DFT results

Hf0.5Zr0.5O2 + 6.25 at.% Ce (cation basis), orthorhombic Pbca, antipolar, Hf15Zr15Ce2O64 SQS supercell, one configuration, matched to the polar phase's (111) plane at -3% biaxial strain, own lowest-energy orientation
functional: r²SCAN+rVV10
remark: not checked against measurements
energy above the polar Pca2_1 film: -15.0 meV per formula unit

tetragonal (P42/nmc) Hf0.5Zr0.5O2 with Mg on 3.12% of the cation sites and compensating vacancies on 1.56% of the O sites, clamped to the polar phase's (111) plane at -1% biaxial strain, in its own lowest orientation, one quasi-random Zr16Hf15MgO63 cell
functional: r²SCAN+rVV10
remark: this method missed its lab check; the tetragonal cell is distorted, and is tetragonal only on average
energy above the polar Pca2_1 film: 31.6 meV per formula unit

Hf0.5Zr0.5O2 + 6.25 at.% Si (cation basis), orthorhombic Pbca, antipolar, Hf15Zr15Si2O64 SQS supercell, one configuration, matched to the polar phase's (111) plane at 0% biaxial strain, own lowest-energy orientation
functional: r²SCAN+rVV10
remark: not checked against measurements
energy above the polar Pca2_1 film: 19.8 meV per formula unit

polar orthorhombic (Pca21) HfO2 with Mg on 3.12% of the cation sites and compensating vacancies on 1.56% of the O sites, Hf31MgO63 SQS supercell, one configuration, matched to the polar phase's (001) plane at 0% biaxial strain, own lowest-energy orientation
functional: r²SCAN+rVV10
remark: not checked against measurements
energy above the polar Pca2_1 film: 0.0 meV per formula unit

t-phase ZrO2 (space group P42/nmc) with 6.25 cation% Si, Zr30Si2O64 SQS supercell, one configuration, matched to the polar phase's (111) plane at 0% biaxial strain, own lowest-energy orientation
functional: LDA
remark: the same calculation in r2SCAN+rVV10 missed its lab check
energy above the polar Pca2_1 film: -44.3 meV per formula unit

polar Pca2₁ phase of HfO2 with 6.25 cat.% Ti, Hf30Ti2O64 SQS supercell, one configuration, matched to the polar phase's (111) plane at +1% biaxial strain, own lowest-energy orientation
functional: PBEsol
remark: not checked against measurements
energy above the polar Pca2_1 film: 0.0 meV per formula unit

monoclinic polymorph of Hf0.5Zr0.5O2 (space group P21/c), Hf16Zr16O64 SQS supercell, one configuration, matched to the polar phase's (001) plane at +3% biaxial strain, own lowest-energy orientation
functional: r2SCAN
remark: not checked against measurements
energy above the polar Pca2_1 film: -119.1 meV per formula unit

antipolar orthorhombic (Pbca) ZrO2 with Ca on 3.12% of the cation sites and compensating vacancies on 1.56% of the O sites, clamped to the polar phase's (111) plane at -3% biaxial strain, in its own lowest orientation, one quasi-random Zr31CaO63 cell
functional: HSE06 on r²SCAN+rVV10 geometries
remark: not checked against measurements
energy above the polar Pca2_1 film: -16.3 meV per formula unit

polar orthorhombic (Pca21) Hf0.5Zr0.5O2 with La on 6.25% of the cation sites and compensating vacancies on 1.56% of the O sites, Hf15Zr15La2O63 SQS supercell, one configuration, matched to the polar phase's (111) plane at -3% biaxial strain, own lowest-energy orientation
functional: r2SCAN
remark: not checked against measurements
energy above the polar Pca2_1 film: -1.3 meV per formula unit

antipolar orthorhombic (Pbca) ZrO2 with Al on 6.25% of the cation sites and compensating vacancies on 1.56% of the O sites, clamped to the polar phase's (001) plane at +2% biaxial strain, in its own lowest orientation, one quasi-random Zr30Al2O63 cell
functional: PBEsol
remark: not checked against measurements; the polar phase is strongly distorted
energy above the polar Pca2_1 film: 5.5 meV per formula unit

ZrO2 + 6.25 at.% Ti (cation basis), orthorhombic Pbca, antipolar, Zr30Ti2O64 SQS supercell, one configuration, matched to the polar phase's (001) plane at +3% biaxial strain, own lowest-energy orientation
functional: HSE06 on r²SCAN+rVV10 geometries
remark: not checked against measurements
energy above the polar Pca2_1 film: 20.1 meV per formula unit

polar orthorhombic (Pca21) Hf0.5Zr0.5O2 with Gd on 6.25% of the cation sites and compensating vacancies on 1.56% of the O sites, Hf15Zr15Gd2O63 SQS supercell, one configuration, matched to the polar phase's (001) plane at -2% biaxial strain, own lowest-energy orientation
functional: LDA
remark: not checked against measurements
energy above the polar Pca2_1 film: -24.5 meV per formula unit

tetragonal (P42/nmc) ZrO2 with Ba on 3.12% of the cation sites and compensating vacancies on 1.56% of the O sites, clamped to the polar phase's (111) plane at -2% biaxial strain, in its own lowest orientation, one quasi-random Zr31BaO63 cell
functional: r2SCAN
remark: the same calculation in r2SCAN+rVV10 missed its lab check; the tetragonal cell is distorted, and is tetragonal only on average
energy above the polar Pca2_1 film: -1.5 meV per formula unit

polar orthorhombic (Pca21) ZrO2 with Y on 6.25% of the cation sites and compensating vacancies on 1.56% of the O sites, Zr30Y2O63 SQS supercell, one configuration, matched to the polar phase's (111) plane at +1% biaxial strain, own lowest-energy orientation
functional: LDA
remark: not checked against measurements
energy above the polar Pca2_1 film: 0.0 meV per formula unit

monoclinic P21/c Hf0.5Zr0.5O2 with 6.25% cation-site Sc doping and 1.56% of O sites vacant for charge compensation, Hf15Zr15Sc2O63 SQS supercell, one configuration, matched to the polar phase's (001) plane at +1% biaxial strain, own lowest-energy orientation
functional: HSE06 on r²SCAN+rVV10 geometries
remark: not checked against measurements
energy above the polar Pca2_1 film: -58.4 meV per formula unit

Ce-substituted ZrO2 (monoclinic, P21/c) with a Ce cation fraction of 6.25%, Zr30Ce2O64 SQS supercell, one configuration, matched to the polar phase's (111) plane at +2% biaxial strain, own lowest-energy orientation
functional: PBEsol
remark: not checked against measurements
energy above the polar Pca2_1 film: -12.2 meV per formula unit

monoclinic (P21/c) ZrO2 with Mg on 3.12% of the cation sites and compensating vacancies on 1.56% of the O sites, clamped to the polar phase's (001) plane at 0% biaxial strain, in its own lowest orientation, one quasi-random Zr31MgO63 cell
functional: PBEsol
remark: not checked against measurements
energy above the polar Pca2_1 film: -44.7 meV per formula unit

nonpolar orthorhombic Pbcn polymorph of HfO2 at an Ba cation fraction of 3.12% and a compensating O-vacancy site fraction of 1.56%, Hf31BaO63 SQS supercell, one configuration, matched to the polar phase's (001) plane at -2% biaxial strain, own lowest-energy orientation
functional: r²SCAN+rVV10
remark: not checked against measurements
energy above the polar Pca2_1 film: 39.5 meV per formula unit

HfO2 + 6.25 at.% Ce (cation basis), orthorhombic Pbca, antipolar, Hf30Ce2O64 SQS supercell, one configuration, matched to the polar phase's (111) plane at 0% biaxial strain, own lowest-energy orientation
functional: HSE06 on r²SCAN+rVV10 geometries
remark: not checked against measurements
energy above the polar Pca2_1 film: -8.9 meV per formula unit

antipolar Pbca phase of ZrO2 with Gd substituted on 6.25% of the cation sites and 1.56% of the O sites vacant for charge compensation, Zr30Gd2O63 SQS supercell, one configuration, matched to the polar phase's (001) plane at -1% biaxial strain, own lowest-energy orientation
functional: HSE06 on r²SCAN+rVV10 geometries
remark: not checked against measurements
energy above the polar Pca2_1 film: -4.5 meV per formula unit

t-phase Hf0.5Zr0.5O2 (P42/nmc) with 6.25% Y (cation-site basis) and 1.56% compensating O vacancies (O-site basis), Hf15Zr15Y2O63 SQS supercell, one configuration, matched to the polar phase's (111) plane at -1% biaxial strain, own lowest-energy orientation
functional: PBEsol
remark: the same calculation in r2SCAN+rVV10 missed its lab check
energy above the polar Pca2_1 film: 13.3 meV per formula unit

antipolar Pbca phase of HfO2 with Ca substituted on 3.12% of the cation sites and 1.56% of the O sites vacant for charge compensation, Hf31CaO63 SQS supercell, one configuration, matched to the polar phase's (111) plane at -3% biaxial strain, own lowest-energy orientation
functional: PBEsol
remark: not checked against measurements
energy above the polar Pca2_1 film: -25.1 meV per formula unit

antipolar Pbca phase of ZrO2 with Sc substituted on 6.25% of the cation sites and 1.56% of the O sites vacant for charge compensation, Zr30Sc2O63 SQS supercell, one configuration, matched to the polar phase's (001) plane at 0% biaxial strain, own lowest-energy orientation
functional: LDA
remark: not checked against measurements
energy above the polar Pca2_1 film: -9.0 meV per formula unit

t-phase HfO2 (space group P42/nmc) with 6.25 cation% Si, Hf30Si2O64 SQS supercell, one configuration, matched to the polar phase's (001) plane at 0% biaxial strain, own lowest-energy orientation
functional: r2SCAN
remark: the same calculation in r2SCAN+rVV10 missed its lab check; the tetragonal cell is distorted, and is tetragonal only on average
energy above the polar Pca2_1 film: -14.7 meV per formula unit